Computed values

revTPSS run on NiCo2Fe (P4/mmm) finished: electronic DOS in a window of about ±0.2 eV centered on the Fermi energy = 0.811 states/eV per atom, mean Fermi velocity ⟨vF⟩ = 3.434 10⁵ m/s, spin polarization around the Fermi energy = -62.61 %, maximum site-projected spin moment = 2.649 μB
GFN1-xTB (tight binding) run on zinc-blende CuCl finished: shear modulus (VRH average) = 12.66 GPa, aggregate Young's modulus Y (VRH) = 35.47 GPa, energy difference ΔE with respect to the wurtzite phase = -5.03 meV per atom, νH = 0.401, polycrystalline longitudinal sound velocity = 4.412 km/s; vs measured: shear modulus = 8.9 GPa, Young's modulus = 24.8 GPa, Poisson's ratio = 0.396 (zincblende, Hill average from single-crystal stiffnesses, ultrasonic pulse), longitudinal speed of sound = 3.512 km/s (zincblende, Hill average from single-crystal stiffnesses, ultrasonic pulse)
DFT (PBEsol) run on H4NF (P63mc) (remark: doubtful) finished: hole effective mass (harmonic mean over directions) = 7.205 m0
SevenNet-l3i5 (machine-learned potential) run on AgRu3Si2 (P6/mmm) (remark: without LO-TO splitting) finished: ω_max(Γ) = 432 cm⁻¹